Calculated properties

Within r2SCAN+rVV10+SOC, HfZrSnS6 (Cm) is found to have a volume of 22.9 Å³/atom. BaBe2PAs (I4mm) was studied in DFT-HSE06, where its volume equals 18.7 Å³/atom.